Calculated properties

r2SCAN meta-GGA predicts that N_i in Ru2Al3 [I4/mmm] (most stable position, N coordination: 2 Al + 4 Ru) has a shortest nitrogen-aluminum distance of 1.85 angstrom, a shortest nitrogen-ruthenium distance of 2.15 angstrom and a N offset from the nearest ideal Al position of 1.54 angstrom.
r2SCAN meta-GGA gives N trapped at a vacancy of Al in AuAl2 [Fm-3m] (N next to 4 Al, one Au atom moved from its own site to a site of Al) a shortest nitrogen-aluminum distance of 1.89 angstrom and a d(N–V_Au) with the vacancy at the nearest ideal Au site of 1.09 angstrom.
r2SCAN meta-GGA gives the Mn_Al-N_i pair in aluminum (Al) [Fm-3m] (3.43 Å pair in a 108-site cell, 2 host atoms common to both first shells, N–Al coordination number 4) a shortest nitrogen-aluminum distance of 1.84 angstrom.
r2SCAN meta-GGA predicts that the Σ9 (221)[1-10] symmetric tilt grain boundary in CsCl-type NiAl doped with interstitial nitrogen (with 1.35 solute atoms per square nanometre) (remark: a lower structure may exist) has a shortest nitrogen-aluminum distance of 1.93 angstrom, a shortest nitrogen-nickel distance of 1.94 angstrom, a q_Bader(N solute) of -2.48 e and an increase in normal expansion over the pure, solute-free grain boundary of 0.07 angstrom.
r2SCAN meta-GGA gives interstitial N at the Σ3 (112)[1-10] symmetric tilt grain boundary in CsCl-type RuAl (4.59 solute atoms per nm²) a shortest nitrogen-aluminum distance of 1.96 angstrom, a shortest nitrogen-ruthenium distance of 2.00 angstrom, a q_Bader(N solute) of -1.67 e and an increase in normal expansion over the pure, solute-free grain boundary of 0.25 angstrom.